Simulation summary

the reaction Co(Me-amd)* + H* → Co* + HMe-amd* on Si-terminated CoSi2(111), HMe-amd: N,N'-dimethylacetamidine, Me-amd: N,N'-dimethylacetamidinate; optB88-vdW//rev-vdW-DF2 (remark: the same calculation in rev-vdW-DF2 missed its lab check; only an estimate, as no saddle converged); Ea relative to separately adsorbed reactants 1.04 eV
Mo5Ge3 (space group #140), DFT-r2SCAN optimised crystal structure; r2SCAN + Boltzmann transport with a constant mean free path (remark: this method missed its lab check); ordinary Hall coefficient for B ∥ a and ωcτ ≪ 1 at 295 K (RH < 0 for electrons) -5.84 ×10⁻¹⁰ m³/C; low-field ordinary RH (295 K, H ∥ c) 1.12 ×10⁻¹⁰ m³/C; directionally averaged low-field Hall coefficient R0 at T = 295 K -3.52 ×10⁻¹⁰ m³/C
corundum (aluminum(III) oxide), Au incorporated on the Al sublattice (Au_Al), ground-state configuration in each charge state; DD-r2SCAN (remark: not checked against measurements); Ω_rel at q = 0 10.7 Å^3
isolated system of one neutral molybdenum atom and one neutral lanthanum atom, collision: head-on, energy: CM frame, electronic state: lowest found; scalar-relativistic Hartree-Fock (remark: not checked against measurements); minimum interatomic separation R_min in a collision at 3 eV 2.084 Å; minimum interatomic separation R_min in a collision at 10 eV 1.763 Å; minimum interatomic separation R_min in a collision at 30 eV 1.510 Å; minimum interatomic separation R_min in a collision at 100 eV 1.233 Å; minimum interatomic separation R_min in a collision at 300 eV 0.978 Å; minimum interatomic separation R_min in a collision at 1000 eV 0.714 Å
the reaction IrF* → Ir* + F* on Ir(211) precovered with 16.4 B per nm², 1.09 nm² cell; rev-vdW-DF2 (remark: this method puts whole depositions too far uphill; the surface itself rearranges; an adsorbed state may be short-lived); ΔE of reaction with adsorbates at infinite separation -1.11 eV
bare W(110) slab, reaction PhCOOH → C7H5O2* + H* (by C-H scission; PhCOOH = benzoic acid), 10 Pa gas pressure, 1.13 nm² cell; transition-state theory on optB88-vdW//r2SCAN+rVV10 (remark: r2SCAN+rVV10 missed its lab check on sticking probabilities; with estimated vibrations); log10(k/s⁻¹) from the adsorbed state at 250 °C 5.1
CH3CCHC(a) → CH2CCHC(a) + H(a) on CoSi(100)-Co/Si; rev-vdW-DF2 (remark: this method missed its lab check); forward activation barrier from the adsorbed reactant 0.79 eV
Pt + Pt system (two neutral atoms in free space), lowest electronic state found, relative to the separated-atom limit; scalar-relativistic r2SCAN (remark: not checked against measurements; lacks spin-orbit coupling, which matters here); pair interaction energy at an interatomic distance of 1.2 Å 126.6 eV; pair interaction energy at an interatomic distance of 1.3 Å 79.65 eV; pair interaction energy at an interatomic distance of 1.4 Å 48.55 eV; pair interaction energy at an interatomic distance of 1.5 Å 28.78 eV; pair interaction energy at an interatomic distance of 1.6 Å 16.14 eV; pair interaction energy at an interatomic distance of 1.8 Å 2.987 eV
a-Si3N4 with 4.3 NH2/nm² and 4.3 NH/nm², etch step (*N)SiF3 + HF(g) + H2O(g) → *NH + H2O(g) + SiF4(g) (HF breaking the last Si-N back bond, with H2O as the proton's relay; once the site has reacted with 2 HF; the site also has a dative bond to *NH2), Si site, nearest neighbors before the step: F 1.61 Å, F 1.61 Å, F 1.63 Å, N 1.72 Å, N 2.15 Å, bond broken: 1.72 Å, cell area: 1.16 nm²; r2SCAN+rVV10 (remark: one patch of a glass that a learned potential made; one site of one small amorphous model; the surface is metastable, as it has a lower form); calculated thin-slab bandgap (before the etch step, surface states included) 3.96 eV
clean (100) surface of TiN, reaction [C6H6N]* + Ru(PhEt)(Et-chd) → [C6H6N]Ru(PhEt)* + Et-chd (Ru(PhEt)(Et-chd) = (1-ethyl-1,4-cyclohexadiene)(ethylbenzene)ruthenium) at a full inhibitor layer of aniline (bound by aniline → C6H6N* + ½ H2; 4.5 per nm²), 10 Pa gas pressure, 1.78 nm² cell; transition-state theory on rev-vdW-DF2//r2SCAN+rVV10 (remark: not checked against measurements; from a constrained structure, not a true saddle; its electronic state is in doubt; the final products' energy is unknown; with estimated vibrations); base-10 logarithm of the per-site net rate in s⁻¹ at 150 °C, assuming no competing reactions -73.3; base-10 logarithm of the per-site net rate in s⁻¹ at 250 °C, assuming no competing reactions -59.5; base-10 logarithm of the per-site net rate in s⁻¹ at 350 °C, assuming no competing reactions -50.2
Cl-terminated α-cristobalite SiO2(101) (4.9 Cl nm⁻²), etch step (*O)3SiCl + HF(g) + HF(g) → (*O)3SiF + HCl(g) + HF(g) (HF replacing Cl, with a second HF as the proton's relay), simulation box with 1.63 nm² in-plane area; transition-state theory on HSE06-D3(BJ)//r2SCAN+rVV10 (remark: r2SCAN+rVV10 missed its lab check on barriers); log10 of the elementary-step rate constant in s⁻¹ from the adsorbed state at T = 25 °C -7.5; log10 of the elementary-step rate constant in s⁻¹ from the adsorbed state at T = 250 °C 0.3; log10 of the elementary-step rate constant in s⁻¹ from the adsorbed state at T = 600 °C 4.5
AlN (space group P63mc), recoiling N atom, wurtzite structure, bonded to 4 Al, 192-atom cell at 0 K, kicked along [-1 0.57 0.43 0.55], 33° from pointing at a bonded neighbour, on a line that passes 1.0 Å from the Al atom 1.6 Å ahead, one trajectory after a recoil of 20.6 eV; r2SCAN molecular dynamics; kinetic energy of the primary knock-on atom at 292.05 fs 0.04 eV
reaction cyclo[C(C)CHCHCHCH]* → CHCHCHC(C)CH* on Ni-terminated δ-Ni2Si(100) (axes b < a < c); harmonic transition-state theory on optB88-vdW//rev-vdW-DF2 (remark: the same calculation in rev-vdW-DF2 missed its lab check on barriers); log10 k_fwd (s⁻¹) at 200 °C -3.4; log10 k_fwd (s⁻¹) at 300 °C -0.5; log10 k_fwd (s⁻¹) at 400 °C 1.5; log10 of the reverse rate coefficient in s⁻¹ at 300 °C 5.1
peroxide defect formed by hole self-trapping (charge state +2) in amorphous In-Ga-Zn-O (In:Ga:Zn = 10:1:1), within a few angstroms of a valence-band-edge oxygen atom, originally with indium neighbors at 2.04, 2.06 and 2.11 Å, Fermi energy at the conduction band edge, with respect to the perfect film; HISS (remark: a learned potential made the glass; not checked against measurements, and a related check on crystals missed; one site in one model); defect formation energy E^f[X^q] for q = +2 3.08 eV
step Al(N(CH3)3)* → Al* + N(CH3)3* on the (110) face of IrAl, Al/Ir-terminated; harmonic transition-state theory on RPBE//rev-vdW-DF2; log10 k_fwd (s⁻¹) at 200 °C 1.8; log10 k_fwd (s⁻¹) at 300 °C 3.9; log10 k_fwd (s⁻¹) at 400 °C 5.3; 300 °C reverse rate constant per site at unit coverages, log10(k/s⁻¹) 11.1
N on O's site in amorphous In-Ga-Zn oxide (In:Ga:Zn = 3:1:2), at an O site originally bonded to Ga at 1.88 Å, Zn at 2.01 Å, In at 2.10 Å, In at 2.16 Å; HSE06 (relaxed in HSE06) (remark: a learned potential made the glass; not checked against measurements, and a related check on crystals missed; one site in one model; may include the glass's own relaxation); donor level (+1/0) below Ec -0.25 eV; acceptor level (0/−1) below Ec 1.15 eV; transition level (+1/−1) above Ev 1.75 eV; donor level (+1/0) above Ev 2.45 eV; acceptor level (0/−1) above Ev 1.05 eV
Zr adatom on suspended graphene with a double vacancy in which 4 of the edge carbons are substituted by O; HSE06+rVV10 on r2SCAN+rVV10 geometries (remark: the same calculation in r2SCAN+rVV10 missed its lab check; a lower state that displaces an atom of the sheet isn't counted); binding energy at the global-minimum site with respect to the free atom, positive if bound 5.47 eV; energy of the lowest-energy site referenced to the adatom on the pristine sheet -3.46 eV
TiCl4 adsorbed on bare Ge(111), with adatoms and rest atoms (2×2), molecular adsorption, coverage 0.60 nm⁻²; ωB97M-V//r2SCAN+rVV10 (remark: the same calculation in r2SCAN+rVV10 missed its lab check; at best metastable, as a reacted form is lower in r2SCAN+rVV10); electronic adsorption energy ΔE_ads, exothermic negative -0.96 eV
gas-phase ligand-exchange reaction IrF6 + SiH3N(CH3)2 → Ir(N(CH3)2)F5 + SiH3F; ωB97X-D3(BJ); transition-state entropy at 298 K and 1 bar (relative to the separated reactants, doublet path) -194.5 J/(mol K); zero-point contribution to the transition-state enthalpy (relative to the separated reactants, doublet path) 9.7 kJ/mol
Ga/Ta co-substituted Pca2₁ ZrO2 (Ga on 12.5% of cation sites, Ta on 12.5% of cation sites), cell and ions relaxed to zero stress, single Zr24Ga4Ta4O64 SQS cell, single-domain state, 1 along the long axis, 3 along P measured from the fluorite phase; PBEsol (remark: not checked against measurements; linear only in small strains); C44 65 GPa; C55 57 GPa; C66 91 GPa
amorphous oxide with a metal composition of In:Ga:Zn = 5:1:3, Zn atom (bonded to 5 O at 2.01 to 2.21 Å), melt-quench model no. 1, without defects; r2SCAN with semicore states (remark: such values missed their lab check; a learned potential made the glass); nuclear quadrupole coupling constant C_Q of ⁶⁷Zn 15.0 MHz
antipolar Pbca HfO2 (010) slab in vacuum (6 cation layers), +3% biaxially strained bare slab, indexed to a 10.0 × 5.2 × 5.0 Å cell; one-shot HSE06 on r2SCAN+rVV10 orbitals and geometries (remark: not checked against measurements; the k-mesh can miss a band edge); mean ionization potential (IP) of the top and bottom surfaces 9.07 eV; electron affinity referenced to the mean vacuum level of the two surfaces 3.30 eV; calculated band-gap energy (counting any surface states) 5.8 eV
Hf(MeCp)2Me(OMe) adsorbed on amorphous Si2N2O with 1.7 NH2, 3.4 OH and 3.4 NH per nm², molecular adsorption, coverage 0.85 nm⁻²; r2SCAN+rVV10 (remark: one small patch, and a learned potential made the glass; the surface is metastable, as it has a lower form); length of the shortest N-H···O H-bond, measured from the surface H atom to the acceptor 1.95 Å; largest Δr(Hf–C) upon adsorption -0.026 Å; largest Δr(Hf–O) upon adsorption 0.018 Å; largest Δr(C–O) upon adsorption 0.011 Å
SiClI on Si-terminated TaSi2(10-12); rev-vdW-DF2 (remark: this method missed its lab check; some starts fell apart, so it may be short-lived); formation energy relative to HCl(g), SiH4(g), HI(g) and H2(g) -2.28 eV
rutile tin(IV) oxide (space group #136), defect pair of Ga incorporated on the Sn sublattice and an O-site vacancy (Ga_Sn–V_O), ground-state configuration in each charge state; HSE06 (remark: the supercell may bias an open shell's anisotropy; not checked against measurements); ΔE_form at ε_vol = -1.5% (hydrostatic), q = +2, EF at VBM -42 meV; ΔE_form at ε_vol = +1.5% (hydrostatic), q = +2, EF at VBM 23 meV; formation enthalpy change of the defect in charge state +2 with -2% equibiaxial strain in the (001) plane, Fermi energy at the valence-band edge -152 meV; formation enthalpy change of the defect in charge state +2 with +2% equibiaxial strain in the (001) plane, Fermi energy at the valence-band edge 19 meV; strain-induced shift in formation energy for the lowest-energy defect orientation, uniaxial stress along [100], -1% strain, q = +2, EF = E_VBM -20 meV; strain-induced shift in formation energy for the lowest-energy defect orientation, uniaxial stress along [100], +1% strain, q = +2, EF = E_VBM -1 meV
O-vacancy defect in a-In-Ga-Zn-O of metal composition In:Ga:Zn = 1:4:1 (atomic), S8 (174-atom structural model); HSE06 + transition-state theory with r2SCAN prefactors (remark: a learned potential made the glass; not checked against measurements); log₁₀ D_eff (cm² s⁻¹) at 100 °C, accounting for trapping in charge state 0, with the Fermi level at the conduction-band minimum -20.9; log₁₀ D_eff (cm² s⁻¹) at 200 °C, accounting for trapping in charge state 0, with the Fermi level at the conduction-band minimum -16.6; log₁₀ D_eff (cm² s⁻¹) at 300 °C, accounting for trapping in charge state 0, with the Fermi level at the conduction-band minimum -13.7; log₁₀ D_eff (cm² s⁻¹) at 400 °C, accounting for trapping in charge state 0, with the Fermi level at the conduction-band minimum -11.7
GaN (gallium mononitride) (space group #186), substitutional As on the N site at a mixed-type threading dislocation with b = a + c, slip vector 1/3⟨11-23⟩, slip plane (1-100), line sense [0001], minimum-energy core found, single defect in a cell 10.4 Å long along the line; dielectric-dependent r2SCAN hybrid on r2SCAN geometries (remark: the same calculation in r2SCAN missed its lab check in Si; the core shifts or is rebuilt, so it depends on the defects' spacing; may not be converged with the cell's size); segregation energy to the dislocation for charge state 0, sign chosen so that positive means attraction 4.22 eV
isolated system of one neutral rhodium atom and one neutral cadmium atom, lowest electronic state found, relative to the separated-atom limit; scalar-relativistic CCSD(T) (remark: not checked against measurements); pair interaction energy at an interatomic distance of 1.5 Å 27.71 eV; pair interaction energy at an interatomic distance of 1.6 Å 17.77 eV; pair interaction energy at an interatomic distance of 1.8 Å 6.893 eV; pair interaction energy at an interatomic distance of 2 Å 1.999 eV; pair interaction energy at an interatomic distance of 2.2 Å 0.033 eV; pair interaction energy at an interatomic distance of 2.4 Å -0.572 eV
unsupported 4-cation-layer ZrO2 (-111) slab cleaved from the monoclinic P21/c phase, nothing adsorbed on either face; r2SCAN+rVV10 (remark: not checked against measurements; the k-mesh can miss a band edge); mean ionization potential (IP) of the top and bottom surfaces 6.84 eV; electron affinity referenced to the mean vacuum level of the two surfaces 2.87 eV; calculated band-gap energy (counting any surface states) 4.0 eV
bare Mo(110) slab, MoO2Cl2 adsorbed on a full inhibitor layer of phenol (bound by phenol → C6H5O* + ½ H2; 2.6 per nm²), less one molecule per cell,, 10 Pa gas pressure, 1.54 nm² cell; transition-state theory on r2SCAN+rVV10 (remark: not checked against measurements; with estimated vibrations); log10(θ) at adsorption-desorption equilibrium for the intact molecule, 400 °C, reactions ignored 0.0
(001)-oriented SrRuO3/P4mm-BaTiO3/SrRuO3 heterostructure with RuO2-terminated electrodes under short-circuit boundary conditions, 17 cation planes thick, ending in BaO, cubic perovskite SrRuO3 strained to fit the film, abrupt single-domain model, with Ca in place of all the outermost cations at its top interface, polarized away from the top interface; PBEsol on r2SCAN+rVV10 geometries (remark: not checked against measurements; sensitive to spin; a band edge is near the Fermi level in r2SCAN+rVV10, so carriers may spill into the film); out-of-plane electric field Ez inside the film (negative if antiparallel to P) -2.2 MV/cm
the gas-phase dissociative ionization e⁻ + ZrCl4(CO) → ZrCl4 + CO⁺ + 2 e⁻; ωB97M-V//ωB97X-D3(BJ) (remark: not checked against measurements); 0 K thermochemical threshold energy 14.44 eV